Simulation summary

## initially clean Mo(110) surface with Br at a coverage of 7.2 × 10¹⁴ cm⁻², recoil ejection of Br from the surface, T = 0 K, cell area A = 0.84 nm², E_recoil = 3.983 eV, outward and ⊥ surface, outermost Br bound to 3 substrate Mo atoms, single trajectory
r2SCAN molecular dynamics results
remark: the fragment may still share charge with the slab where its flight was stopped
vertical rise Δz of Br at 17.1 fs: 0.52 Å
vertical rise Δz of Br at 37.1 fs: 1.05 Å
vertical rise Δz of Br at 60.4 fs: 1.58 Å
vertical rise Δz of Br at 82.91 fs: 2.02 Å
vertical rise Δz of Br at 114.22 fs: 2.55 Å
vertical rise Δz of Br at 149.69 fs: 3.07 Å